Calculated properties

Ba2Y2O5 in C2/m
functional: ωB97X
calculated Eg^dir: 9.432 eV